Formula & Symmetry & Case & Method & Remark & Result & observed \\
\hline
polar orthorhombic (Pca21) HfO2 with Si on 6.25% of the cation sites & - & (001) film at -2% biaxial strain, one quasi-random Hf30Si2O64 cell, uniform polarization reversal through the tetragonal structure & LDA & not checked against measurements; the tetragonal structure is distorted & switching barrier E$_b$ 59.8 meV per formula unit; energy of the polarization-reversed state with respect to the starting state, for a fixed dopant arrangement 9.8 meV per formula unit; c-axis spontaneous polarization, half the polarization change on switching 55.1 μC cm⁻² & - \\
4H-SiC & - & B–vacancy complex (B$_{\mathrm{C}}$–v$_{\mathrm{C}}$), 4H polytype, charge -1, on the C site with 4 Si at 1.89 Å, atom: Si with 2 C at 1.89 Å and 1 B at 1.99 Å, 1.8 Å from the defect & r2SCAN ΔSCF & such values missed their lab check; the frozen core may make Si's shifts 10 to 20% too large & ΔE$_B$(Si 2p) relative to the same site in the perfect lattice -1.42 eV; ΔE$_B$(Si 2p) relative to the perfect-crystal Si site average -1.40 eV; initial-state component of the silicon 2p XPS chemical shift, referenced to the same crystallographic site in the defect-free host -0.88 eV; final-state contribution to the Si 2p core-level shift relative to the same site in the perfect crystal -0.54 eV & - \\
Ag segregant at the Ti-terminated Mo(110)/TiN(111) coincidence interface & - & most stable site, one solute atom per 0.98 nm², matched at 14:13 surface cells, rotated by 0.8°, TiN strained by 0.2% and -2.7% & r²SCAN & an idealized interface, with no sites tried inside the TiN & shortest Ag-Ti distance from the solute 2.67 angstrom; shortest Ag-Mo distance from the solute 2.77 angstrom; shortest Ag-N distance from the solute 3.43 angstrom; Bader charge on the Ag solute atom -0.87 e; Hirshfeld-partitioned magnetic moment of solute Ag 0.00 μ_B; Voronoi cell volume of the Ag solute 16.9 Å3 & - \\
amorphous form of InGaZnO$_4$ & - & Zn atom (with a share of the trapped electrons; neighbours O at 1.89 and 2.01 Å; nearest metal Ga at 2.48 Å; 1.63 Å from the defect) at an O vacancy (charge 0; the missing O was bonded to 1 Ga and 2 Zn; nearest metals Zn at 1.6 Å, Ga at 1.7 Å, Zn at 1.8 Å, Zn at 2.7 Å and Zn at 3.3 Å) & LAK on r2SCAN geometries & such values missed their lab check; a learned potential made the glass & C_Q (e²qQ/h) of ⁶⁷Zn 41.7 MHz; η$_Q$ 0.29 & - \\
Ni3Sn & P63/mmc & - & r2SCAN + spin-orbit coupling + Boltzmann transport & the same calculation in r2SCAN missed its lab check & ρ$_a$(373 K), phonon-limited 22.4 uOhm cm; c-axis phonon-limited resistivity at 373 K 9.15 uOhm cm; phonon-limited electrical resistivity at 373 K, averaged over directions 15.1 uOhm cm & - \\
the gas-phase reaction Ga(MeCp) → Ga + MeCp & - & - & CCSD(T)//PBE0-D3(BJ) & not checked against measurements & bond-breaking enthalpy at 298 K 346.1 kJ mol⁻¹ & - \\
GaAs(100)-(2×2), ending in As dimers with one H each & - & surface As atom (bonded to H, As and 2 Ga; 0.4 Å below the surface's top heavy atom; one of 4 alike) & PBEsol ΔSCF on r2SCAN+rVV10 geometries & its lab check passed, but had no case like this & ΔE$_B$(As 3d5/2) relative to the substrate line 0.69 eV & - \\
a free-standing (11-20) film of 10 cation layers cut from wurtzite (P63mc) GaN & - & with 1 NH3 taken up on each face per 29 Å² cell & one-shot HSE06 on r2SCAN+rVV10 orbitals and geometries & not checked against measurements & surface energy (mean of both faces, relative to the crystal and free NH3 at 0 K) 0.97 J m⁻²; total energy minus the energies of bulk wurtzite (B4, P63mc) and isolated NH$_3$ at 0 K 173.3 meV per cation; mean NH$_3$ uptake energy per molecule, relative to the adsorbate-free film (negative if downhill) -1.615 eV & - \\
Al(C$_2$H$_5$)$_2$Cl* → Al(C$_2$H$_5$)Cl* + C$_2$H$_5$* step on the Al-terminated (110) facet of γ-TiAl & - & - & optB88-vdW//rev-vdW-DF2 & the same calculation in rev-vdW-DF2 missed its lab check & energy barrier for the surface reaction from the adsorbed initial state 0.07 eV; apparent activation energy relative to the gas-phase reactant -1.42 eV & - \\
amorphous In-Ga-Zn-O (In:Ga:Zn = 4:1:1) & - & In atom (bonded to 5 O; 2.77 Å from the defect) at an O vacancy (charge +2; the missing O was bonded to 3 In and 1 Zn; nearest metals Zn at 2.1 Å, In at 2.4 Å, In at 2.7 Å, In at 2.8 Å and Ga at 3.2 Å) & r²SCAN & such values missed their lab check, which had only other elements; a learned potential made the glass; includes a lasting rearrangement of the glass & C_Q(¹¹⁵In) 246 MHz; η$_Q$ 0.32 & - \\
AlN(10-10) (clean surface) & - & C atom (bonded to H and 2 C; one of 5 alike) of intact adsorbed aniline, coverage 1.08 per nm² & HSE06 ΔSCF on r2SCAN+rVV10 geometries & not checked against measurements & core-level C 1s binding-energy shift (relative to C bonded to H and 2 C in gaseous aniline, 1.39 and 1.40 Å from its heavy neighbours) 0.50 eV & - \\
SiH$_2$I(ads) → SiH$_2$(ads) + I(ads) on Si-terminated RhSi(011) (MnP type, axes b < a < c) & - & - & r2SCAN+rVV10//rev-vdW-DF2 & the same calculation in rev-vdW-DF2 missed its lab check & energy barrier for the surface reaction from the adsorbed initial state 0.11 eV & - \\
fcc Cu asymmetric Σ75 grain boundary (3 -4 0)/(2 -11 10) (52.2°) with interstitial C & - & site ranked 1 of 70 from the most stable by a learned potential, 1.04 solute atoms per nm² & r²SCAN & - & smallest distance between an carbon atom and any copper atom 2.02 angstrom; Bader charge on the carbon solute -1.03 e; Voronoi cell volume of the C solute 7.8 Å3 & - \\
diamond cubic Si & Fd-3m & Zn on Si's site next to interstitial Cu, charge 0, spin 1/2, about Cs symmetry, nucleus: Si with 4 Si at 2.36 to 2.37 Å, 3.82 Å from the atom with the most spin, mean of 2 alike & HSE06 & - & N↑ − N↓ in the atom's Voronoi cell 0.029 electrons; s contribution to the site's PAW-sphere spin magnetisation 0.002 electrons; l = 1 component of the spin population in the atom's PAW sphere 0.012 electrons; N$_d$↑ − N$_d$↓ in the atom's PAW sphere 0.001 electrons & - \\
cubic ZrN & No. 225 & - & PBEsol & - & lattice parameter a 4.553 angstrom & a = 4.577 Å (fcc) \\
the sublimation Ga2(C8H14BO)2(Me)4(s) → Ga2(C8H14BO)2(Me)4(g) (C8H14BO has SMILES [O-]B1C2CCCC1CCC2) & - & molecular crystal, space group Ibam, 2 formula units per primitive cell & r2SCAN-D4//rev-vdW-DF2 & the same calculation in rev-vdW-DF2 missed its lab check on differences between like compounds & static sublimation energy without vibrational contributions 130.3 kJ mol⁻¹; enthalpy of sublimation at 298 K, estimated as the static sublimation energy minus 2RT 125.3 kJ mol⁻¹; van der Waals (D4) contribution to the static-lattice sublimation energy 93.6 kJ mol⁻¹ & - \\
monoclinic HfO$_2$ & No. 14 & La–H complex (La$_{\mathrm{Hf}}$–H$_{\mathrm{i}}$), net spin 0 μB at charge 0 and 1 μB at charge -1 & HISS + one-dimensional multiphonon theory with HSE06 coupling & one charge is never the lowest (negative U); from an extrapolated curve; such values missed their lab check badly, and real capture can be far faster & direct multiphonon electron capture cross-section at 300 K, charge state 0 8.4e-16 cm² & - \\
methylated amorphous SiO$_2$ as a model for SiOCH, with 2.8 Si–CH$_3$ nm⁻² and 1.4 OH nm⁻² & - & reaction O-H* + Ru(acac)3 → O-Ru(acac)2* + Hacac (Ru(acac)3 = tris(acetylacetonato)ruthenium) at a full inhibitor layer of bis(dimethylamino)dimethylsilane (bound by SiMe2(NMe2)2 + H* → SiC4H12N* + C2H7N; 0.7 per nm²), 1.45 nm² cell & HSE06-D3(BJ)//r2SCAN+rVV10 & not checked against measurements; crowded by its periodic images; one patch of a glass that a learned potential made; the slab may have a lower form & activation barrier from the adsorbed state 2.68 eV & - \\
gas-phase reaction Al(CH3CH(CH2)CH3)2(EtCp) → Al(CH3CH(CH2)CH3)(EtCp)(CH3) + CH3CHCH2 & - & - & RPBE//PBE0-D3(BJ) & not checked against measurements & molar enthalpy of reaction at 298 K 35.1 kJ mol⁻¹ & - \\
barium-doped ZrO$_2$, monoclinic P21/c polymorph, 3.12% cation-site substitution, 1.56% of O sites vacant as compensation & - & clamped to the polar phase's (111) plane at +3% biaxial strain, in its own lowest orientation, one quasi-random Zr31BaO63 cell & PBEsol & not checked against measurements & pseudocubic short-axis length 4.997 angstrom; intermediate pseudocubic lattice parameter 5.172 angstrom; longest pseudocubic lattice constant 5.364 angstrom & - \\
the gas-phase reaction InH2(NEtMe) → InH + HNEtMe & - & - & PBE0-D3(BJ) & not checked against measurements & ΔH‡ (298 K), one step 182.7 kJ mol⁻¹; single-step entropy of activation, ΔS‡, at 298 K and 1 bar 5 J/(mol K) & - \\
cyclo[CCCHCHCHCH] adsorbed on Ru(10-11) & - & - & r2SCAN+rVV10//rev-vdW-DF2 & the same calculation in rev-vdW-DF2 missed its lab check & E$_f$ (vs. CH$_4$(g), H$_2$(g)) 5.41 eV & - \\
gas-phase reaction Zr(NEtMe)4 → Zr(NHMe)(NEtMe)3 + C2H4 & - & - & r2SCAN-D4//PBE0-D3(BJ) & not checked against measurements & reaction enthalpy change, ΔH$_{rxn}$ (298 K) 81.3 kJ mol⁻¹ & - \\
Al(CH$_3$)$_2$ClF(ads) → Al(CH$_3$)$_2$F(ads) + Cl(ads) on IrAl(110) with mixed Al/Ir termination & - & - & RPBE//rev-vdW-DF2 & this method puts whole depositions too far uphill & reaction energy at infinite separation of the adsorbed species -0.46 eV & - \\
gas-phase dissociation Ru(acac)2(CO) → Ru(acac)2 + CO & - & acac: acetylacetonato & B2GP-PLYP-D3(BJ)//ωB97X-D3(BJ) & not checked against measurements & 0 K bond dissociation energy 1.98 eV & - \\
wurtzite-structure AlN with 8.33% of its cation sites occupied by Lu & - & (0001) film at +3% biaxial strain, one quasi-random Al44Lu4N48 cell & r2SCAN+rVV10 & this method missed its lab check & basal-plane high-frequency permittivity ε$_∞$,11, 3 ∥ c 4.49; ε$_∞$,∥ 4.65 & - \\
amorphous form of In$_2$O$_3$ & - & In atom (bonded to 6 O at 2.03 to 2.36 Å), defect-free, quenched sample 2 & r²SCAN & such values missed their lab check, which had only other elements; a learned potential made the glass & C_Q(¹¹⁵In) 176 MHz; η$_Q$ 0.65 & - \\
reactant-side complex (HN(CH$_3$)$_2$ + Si(O)(OSiH$_3$)$_3$ → CH$_3$NHCH$_2$ + Si(OH)(OSiH$_3$)$_3$, gas phase) & - & doublet; second reactant: a molecular model of a non-bridging oxygen, which is an Si-O radical; surface modeled: silica & PW6B95-D3(BJ)//ωB97X-D3(BJ) & not checked against measurements & relative enthalpy ΔH at 298 K (isolated reactants taken as zero) -79.8 kJ mol⁻¹ & - \\
the reaction MoO2Cl2(g) + 2 Si2Cl6(g) + 5 H2(g) → MoSi2(s) + 2 SiCl3OH(g) + 8 HCl(g) & - & - & ωB97M-V with measured sublimation enthalpies and rev-vdW-DF2's formation energy of the solid & this method missed its lab check & enthalpy change of the reaction at 298 K -0.40 eV & - \\
electron-impact polar dissociation of SrI gas to I⁻ + Sr⁺ & - & - & PBE0-D3(BJ)//ωB97X-D3(BJ) & not checked against measurements; the neutral has a lower form & 0 K thermochemical limit for the reaction 5.68 eV & - \\
N replacing O near the interface of an amorphous HfO$_2$ layer on amorphous InGaZn$_4$O$_7$ & - & 0.5 Å into the amorphous InGaZn4O7 from interface 1 & r²SCAN & one site in one model; a metastable level in HSE06; the glass itself may hold the carrier; the same calculation in HSE06 missed its lab check & (+1/0) charge transition level above the a-InGaZn$_4$O$_7$ VBM 0.71 eV; (0/-1) charge transition level above the a-InGaZn$_4$O$_7$ VBM 0.90 eV & - \\
free-standing Hf$_{0.5}$Zr$_{0.5}$O$_2$ slab (parent phase: monoclinic P21/c, orientation: (111), cation layers: 5) & - & Hf and Zr in alternate planes, at -3% biaxial strain, bare & LDA on r2SCAN+rVV10 geometries & not checked against measurements & surface energy (mean of both faces, relative to the equally strained crystal) 1.52 J m⁻²; formation energy from unstrained monoclinic (P21/c) bulk 471.3 meV per cation; bulk energy change from the unstrained monoclinic (P21/c) phase to the parent crystal at the slab's strain 34.3 meV per cation; absolute vacuum-level difference between the two surfaces 0.04 eV & - \\